Computed values

amorphous In-Ga-Zn oxide (In:Ga:Zn = 2:3:1), 11 O atoms (those within 4 Å of the defect) at an O vacancy (charge 0; the missing O was bonded to 2 In, 1 Ga and 1 Zn; nearest metals Zn at 1.6 Å, Ga at 1.7 Å, In at 2.4 Å, In at 2.6 Å and In at 3.5 Å) by r2SCAN meta-GGA (remark: not checked against measurements; a learned potential made the glass) => mean initial-state O 1s binding-energy shift (relative to the same atoms without the defect) 0.05 eV
monoclinic HfO2 (space group P21/c), C on O's site next to Ti on Hf's site, charge -2, on the O site with 4 Hf at 2.14 to 2.25 Å by r2SCAN meta-GGA (remark: such values missed their lab check) => initial-state O 1s binding-energy shift from the perfect crystal (one atom 2.3 Å from the defect's centre, the lower in value of 2 sorts there) -0.51 eV, initial-state O 1s binding-energy shift from the perfect crystal (one atom 2.3 Å from the defect's centre, the higher in value of 2 sorts there) -0.41 eV, initial-state O 1s binding-energy shift from the perfect crystal (one atom 2.4 Å from the defect's centre) -0.79 eV, initial-state O 1s binding-energy shift from the perfect crystal (one atom 2.6 Å from the defect's centre) -0.46 eV, initial-state O 1s binding-energy shift from the perfect crystal (one atom 2.8 Å from the defect's centre) -0.58 eV, initial-state O 1s binding-energy shift from the perfect crystal (one atom 3.2 Å from the defect's centre, the lower in value of 2 sorts there) -0.65 eV